Calculated properties

compound, space group, functional, remark, result
hexagonal MoS2 (0001)/hexagonal BN (0001), -, r²SCAN+rVV10 with HSE06 band edges, -, band offset VBM(MoS2) − VBM(BN) 0.891 eV; band offset CBM(MoS2) − CBM(BN) -3.18 eV
film of NiB (010) on TiN (100), -, r²SCAN+rVV10, -, ideal work of separation 3.00 J/m^2; shortest nearest-neighbour distance across the interface 1.97 Å; contact potential difference 2.29 eV
Rh2Ge contact on Ge (110), -, r²SCAN with HSE06 band edges, -, Schottky barrier height for electrons 0.421 eV; Schottky barrier height for holes 0.232 eV
GaAs (110)/AlF3 (10-14), -, r²SCAN+rVV10 with HSE06 band edges, -, band offset VBM(GaAs) − VBM(AlF3) 7.30 eV; band offset CBM(GaAs) − CBM(AlF3) -2.14 eV
I4/mmm La2O2Te(103) on I4/mmm Ca4As2O(101), -, r²SCAN+rVV10 with HSE06 band edges, -, band offset VBM(La2O2Te) − VBM(Ca4As2O) -0.645 eV; band offset CBM(La2O2Te) − CBM(Ca4As2O) 0.112 eV
La2SiO5 (lanthanum oxyorthosilicate), P21/c, r²SCAN, -, net magnetization 0.0 Bohr magnetons per atom
Heusler ScAu2Al, -, r²SCAN, -, net magnetization 0.0 Bohr magnetons per atom
film of Pb (111) on YVO4 (100), -, r²SCAN+rVV10, this method failed a lab check: work of separation, ideal work of separation 0.446 J/m^2
film of AlGa3N4 (010) [wurtzite (11-20)] on Ca2Ta2O7 (100), -, r²SCAN+rVV10, -, shortest nearest-neighbour distance across the interface 1.82 Å; dipole-induced potential shift at the interface -0.666 eV
P-6m2 MoC(10-11) on R3m MoS2(0001), -, r²SCAN+rVV10 with HSE06 band edges, this method failed a lab check: a barrier's change between two metals on one substrate, Schottky barrier height for electrons 0.505 eV; Schottky barrier height for holes 0.905 eV
film of TiS3 (001) on Si (111), -, r²SCAN+rVV10, -, shortest nearest-neighbour distance across the interface 2.21 Å
film of Sb2Te (0001) on TiSi (001), -, r²SCAN+rVV10, -, ideal work of separation 0.985 J/m^2; shortest nearest-neighbour distance across the interface 2.71 Å; contact potential difference 0.257 eV